First-principles data

Crystal; Symmetry; Case; Functional; Remark; Energy per atom referenced to the Fmmm structure [meV atom⁻¹]
YTaN2O; P3221; -; DFT (LDA); doubtful: it includes the strain energy of another functional's geometry; 0.800
LaTaN2O; Fmmm; started as C2/m; WC; -; 0.000
tetragonal triuranium silicide; -; -; PET-OMat-S (machine-learned potential); -; 2.03